First-principles data

At the SG4 level, an I-for-Te substitution (I_{Te}) in MoCu3Te4 (space group P-43m, cubic) (1 of 16 replaced) shows a substitutional energy of 0.6 eV. At the rVV10 level, a Hf-for-Bi substitution (Hf_{Bi}) in GeBi2Te4 (space group R-3m, rhombohedral) (1 of 8 replaced) shows a substitutional energy of -0.7 eV. At the GGA-PBEsol level, W substituting for Ta in TaMo3 (space group P4/nmm) (1 in 8) shows a substitutional energy of 0.5 eV. According to HSE, a Cr-for-Ni substitution (Cr_{Ni}) in Ni2In3 (space group P-3m1, trigonal) (1 of 12 replaced) has a substitutional energy of 1.0 eV. According to r²SCAN, a Cu-for-Mo substitution (Cu_{Mo}) in Mo3Al2C (space group P4132, cubic) (1 of 12 replaced) has a substitutional energy of 0.9 eV. According to PET-OMAD-S (machine-learned potential), Sc substituting for Ti in MgTiCu4In2 (space group P4/mmm) (1 in 4) has a substitutional energy of -0.7 eV. According to r2SCAN+SOC, Mg substituting for Nb in beta-Nb2C (space group P-31m) (1 in 18) (remark: doubtful: it includes the strain energy of another functional's geometry) has a substitutional energy of 2.1 eV. At the PET-OMat-S (machine-learned potential) level, an In-for-Re substitution (In_{Re}) in a sheet of ZrReSe4 (1 of 6 replaced) shows a substitutional energy of 0.1 eV. At the r²SCAN level, a Sr-for-Ba substitution (Sr_{Ba}) in BaGe6 (space group P21/m, monoclinic) (1 of 4 replaced) shows a substitutional energy of 0.4 eV. At the HSE level, a Mg-for-Zr substitution (Mg_{Zr}) in dizirconium silicide (space group I4/mcm, tetragonal) (1 of 16 replaced) (remark: doubtful: it includes the strain energy of another functional's geometry) shows a substitutional energy of 2.0 eV. At the N12 level, a B-for-Ge substitution (B_{Ge}) in orthorhombic copper metagermanate (1 of 8 replaced) (remark: not the ground state; doubtful: it includes the strain energy of another functional's geometry) shows a substitutional energy of -1.1 eV. At the r²SCAN level, In substituting for Al (site 6 of 7) in Al7P5As2 (space group Cm) (1 in 21) shows a substitutional energy of 0.8 eV.